compound	theory	remark	deepest-site energy referenced to an adatom on the defect-free sheet [eV]
one P atom on suspended monolayer hexagonal BN with a tetravacancy of one N and its three bonded neighbours	RPBE-D3(0) on r2SCAN+rVV10 geometries	barely checked against measurements; bonds of the sheet break open	-6.67
one Se atom on free-standing monolayer 1H-WS2 with one S vacancy in the upper face	r2SCAN+rVV10	barely checked against measurements	-3.97